DFT results

compound & symmetry & system & functional & remark & result & experiment \\
\hline
LuBr$_3$ & P6$_3$/m, no. 176 & - & r2SCAN+D3(BJ) & - & unit cell dimension a 8.959 Å; c 3.701 Å; volumetric mass density 5.353 g/cm3; avg. NN distance r$_{NN}$ 2.779 Å & LuBr3 (R-3): density 5.17 g/cm³ (given as specific gravity) \\
Mn$_7$Ni & Pmmm, no. 47 & ε$_{biax}$ = +4.5% in the (001) plane & PBEsol & doubtful & unit cell dimension a 2.583 Å; b lattice parameter 5.162 Å; c 6.626 Å; volumetric mass density 8.331 g/cm3; avg. NN distance r$_{NN}$ 2.456 Å; shortest Ni–neighbor distance in the first coordination shell 2.476 Å & - \\
Nb$_7$In & Cmmm, no. 65 & at 3 GPa & r2SCAN & - & unit cell dimension a 6.566 Å; b lattice parameter 13.02 Å; c 3.376 Å; volumetric mass density 8.810 g/cm3; avg. NN distance r$_{NN}$ 2.842 Å; average distance from the Nb site to its first coordination shell 3.029 Å & - \\
NiMoF6 & R-3 & +2.4% uniaxial strain along [0001] & HSE06 & - & unit cell dimension a 5.146 Å; c 14.23 Å; volumetric mass density 4.101 g/cm3; avg. NN distance r$_{NN}$ 1.960 Å; shortest Mo–neighbor distance in the first coordination shell 1.952 Å; distance from Mo to its farthest first-shell neighbor 1.952 Å & - \\
SnGaF5 & C2/c & - & PBEsol & - & unit cell dimension a 8.468 Å; b lattice parameter 6.838 Å; c 7.600 Å; volumetric mass density 4.533 g/cm3; avg. NN distance r$_{NN}$ 1.945 Å; β (conventional cell) 109.3 degrees & - \\
SrNiMnGe$_2$ & I$\bar{4}$m2, no. 119 & ε$_{biax}$ = -0.5% in the (110) plane & PBEsol & - & unit cell dimension a 4.131 Å; c 10.45 Å; volumetric mass density 6.455 g/cm3; avg. NN distance r$_{NN}$ 2.564 Å; shortest Ge–neighbor distance in the first coordination shell 2.399 Å; distance from Ge to its farthest first-shell neighbor 2.399 Å & - \\
Ta2Mo2S7Te & P3m1 & -1% uniaxial strain along [1-100] & r2SCAN+D3(BJ) & - & unit cell dimension a 3.268 Å; c 25.01 Å; volumetric mass density 6.458 g/cm3; avg. NN distance r$_{NN}$ 2.454 Å; shortest Mo–neighbor distance in the first coordination shell 2.397 Å; distance from Mo to its farthest first-shell neighbor 2.703 Å & - \\
LaYScAlO$_6$ & R3, no. 146 & - & PBEsol & - & unit cell dimension a 5.509 Å; c 13.28 Å; volumetric mass density 5.649 g/cm3; avg. NN distance r$_{NN}$ 2.005 Å; shortest Al–neighbor distance in the first coordination shell 1.906 Å; distance from Al to its farthest first-shell neighbor 1.924 Å & - \\
Pt$_2$AuCu$_2$Pd$_3$ & C2/m, no. 12 & +1.2% strain applied along the [010] axis & r2SCAN & - & unit cell dimension a 7.714 Å; b lattice parameter 7.892 Å; c 5.418 Å; volumetric mass density 14.61 g/cm3; avg. NN distance r$_{NN}$ 2.709 Å; shortest Pd–neighbor distance in the first coordination shell 2.709 Å & - \\
BeSe$_2$ & Pnnm, no. 58 & at 2 GPa & HSE06 & - & unit cell dimension a 4.833 Å; b lattice parameter 5.839 Å; c 3.626 Å; volumetric mass density 5.419 g/cm3; avg. NN distance r$_{NN}$ 2.371 Å; shortest Se–neighbor distance in the first coordination shell 2.351 Å & - \\
ordered Ba$_{0.5}$Sr$_{1.5}$Cd$_2$Bi$_2$S & Amm2, no. 38 & at 3 GPa & r2SCAN & - & unit cell dimension a 7.064 Å; b lattice parameter 7.067 Å; c 16.92 Å; volumetric mass density 6.879 g/cm3; avg. NN distance r$_{NN}$ 2.835 Å; shortest Sr–neighbor distance in the first coordination shell 2.804 Å & - \\
UCo$_2$Ni$_2$Sn & Imm2, no. 44 & - & PBEsol & - & unit cell dimension a 4.797 Å; b lattice parameter 4.950 Å; c 6.898 Å; volumetric mass density 12.00 g/cm3; avg. NN distance r$_{NN}$ 2.544 Å; shortest Sn–neighbor distance in the first coordination shell 2.829 Å & - \\
TiBr$_2$Cl & Amm2, no. 38 & ε$_{biax}$ = +0.5% in the (100) plane & HSE06+D3 & - & unit cell dimension a 5.876 Å; b lattice parameter 11.50 Å; c 6.789 Å; volumetric mass density 3.520 g/cm3; avg. NN distance r$_{NN}$ 2.465 Å; shortest Br–neighbor distance in the first coordination shell 2.504 Å & - \\
MgLaNi2Ga2 & P-3m1 & +1.6% biaxial strain in the (0001) plane & r2SCAN & - & unit cell dimension a 4.270 Å; c 6.979 Å; volumetric mass density 6.330 g/cm3; avg. NN distance r$_{NN}$ 2.606 Å; shortest Mg–neighbor distance in the first coordination shell 2.665 Å; distance from Mg to its farthest first-shell neighbor 2.847 Å & - \\
C20H14S2 & P21/c & at 1 GPa & HSE06+D3 & - & unit cell dimension a 13.76 Å; b lattice parameter 7.215 Å; c 6.933 Å; volumetric mass density 1.555 g/cm3; avg. NN distance r$_{NN}$ 1.201 Å; shortest C–neighbor distance in the first coordination shell 1.081 Å & - \\
MoPtSe$_3$Te & Cm, no. 8 & at 1.5 GPa & r2SCAN+rVV10 & - & unit cell dimension a 13.39 Å; b lattice parameter 3.573 Å; c 6.124 Å; volumetric mass density 8.343 g/cm3; avg. NN distance r$_{NN}$ 2.516 Å; mean distance between the molybdenum site and the 8 closest atoms 2.706 Å & - \\
Ni$_2$AuSn & Ama2, no. 40 & at 4 GPa & r2SCAN & - & unit cell dimension a 4.421 Å; b lattice parameter 9.700 Å; c 5.352 Å; volumetric mass density 12.53 g/cm3; avg. NN distance r$_{NN}$ 2.574 Å; mean distance between the gold site and the 12 closest atoms 2.743 Å & - \\
CoPtNi$_2$Si$_5$ & Imm2, no. 44 & - & r2SCAN & - & unit cell dimension a 3.778 Å; b lattice parameter 3.787 Å; c 16.71 Å; volumetric mass density 7.107 g/cm3; avg. NN distance r$_{NN}$ 2.298 Å; shortest Pt–neighbor distance in the first coordination shell 2.484 Å & - \\
Mo$_2$IrNiSi$_2$ & F$\bar{4}$3m, no. 216 & at 8 GPa & r2SCAN & - & unit cell dimension a 11.26 Å; volumetric mass density 9.285 g/cm3; avg. NN distance r$_{NN}$ 2.380 Å; shortest Ir–neighbor distance in the first coordination shell 2.428 Å; distance from Ir to its farthest first-shell neighbor 2.543 Å; volume strain ε$_V$ -3.374 % & - \\
ordered Sc$_3$Al$_{0.5}$Ga$_{0.5}$O & Fmmm, no. 69 & -1.5% strain applied along the [010] axis & r2SCAN & - & unit cell dimension a 6.597 Å; b lattice parameter 8.343 Å; c 12.25 Å; volumetric mass density 3.926 g/cm3; avg. NN distance r$_{NN}$ 2.348 Å; shortest Ga–neighbor distance in the first coordination shell 3.047 Å & - \\
Fe7Ni2 & P-3m1 & - & PBEsol & - & unit cell dimension a 3.981 Å; c 7.274 Å; volumetric mass density 8.456 g/cm3; avg. NN distance r$_{NN}$ 2.418 Å; shortest Ni–neighbor distance in the first coordination shell 2.423 Å; distance from Ni to its farthest first-shell neighbor 2.441 Å & - \\
Ti$_2$ZrMoSe$_8$ & P2/m, no. 10 & - & rVV10 & - & unit cell dimension a 6.249 Å; b lattice parameter 3.595 Å; c 12.30 Å; volumetric mass density 5.494 g/cm3; avg. NN distance r$_{NN}$ 2.606 Å; β (conventional cell) 90.17 degrees & - \\
CrAlF$_6$ & P4/mmm, no. 123 & parallel spins & PBEsol & - & unit cell dimension a 5.229 Å; c 3.720 Å; volumetric mass density 3.150 g/cm3; avg. NN distance r$_{NN}$ 1.823 Å & - \\
ordered Hf$_{0.75}$Ti$_{0.25}$RhSi & Pm, no. 6 & - & r2SCAN & - & unit cell dimension a 6.438 Å; b lattice parameter 3.876 Å; c 7.366 Å; volumetric mass density 10.01 g/cm3; avg. NN distance r$_{NN}$ 2.523 Å; β (conventional cell) 90.24 degrees & - \\